Computed values

formula  symmetry  system  theory  remark  result  measured
CoFe$_{2}$Mn  P$\bar{6}$m2  -  PBEsol  doubtful  electronic density of states near the Fermi level (within about 0.2 eV) 1.150 states/eV per atom; mean magnitude of the group velocity on the Fermi surface 3.030 10⁵ m/s; spin polarization near E$_{F}$ -10.68 %; max. atomic spin moment m$_{s}$ 1.242 μB  -
C$_{2}$GeSi$_{3}$  Imm2  (001)-plane biaxial strain: -3%, cell clamped out of plane  PBE  -  electronic density of states near the Fermi level (within about 0.2 eV) 0.128 states/eV per atom; mean in-plane stress σ$_{∥}$ (positive = tensile) -10.46 GPa  -
CNbV  P3m1  -  vdW-DF-C09  -  electronic density of states near the Fermi level (within about 0.2 eV) 0.569 states/eV per atom; mean magnitude of the group velocity on the Fermi surface 2.442 10⁵ m/s  -
NbSSe  P$\bar{6}$m2  -  MS2  -  electronic density of states near the Fermi level (within about 0.2 eV) 0.840 states/eV per atom  -
ZrSeTe  P3m1  -  rev-vdW-DF2  -  electronic density of states near the Fermi level (within about 0.2 eV) 0.211 states/eV per atom; mean magnitude of the group velocity on the Fermi surface 3.853 10⁵ m/s  -
GeSiSn  P$\bar{3}$m1  -0.75% axial strain in the [11$\bar{2}$0] direction  PBEsol  -  electronic density of states near the Fermi level (within about 0.2 eV) 0.056 states/eV per atom  -
BaCrSb$_{2}$  I4/mmm  -  PBEsol  -  electronic density of states near the Fermi level (within about 0.2 eV) 0.732 states/eV per atom; max. atomic spin moment m$_{s}$ 3.056 μB  -
L12 MnNi$_{3}$  -  -  PBEsol  -  electronic density of states near the Fermi level (within about 0.2 eV) 1.122 states/eV per atom; spin polarization near E$_{F}$ 10.21 %; max. atomic spin moment m$_{s}$ 3.059 μB; intraband plasma frequency ω$_{p}$ (isotropic average) 5.254 eV; orientation-averaged ρλ product 7.243 10⁻¹⁶ Ω m²  ordered moment 3.18 μB (powder, for Mn, ordered, W = 0.905, neutron diffraction)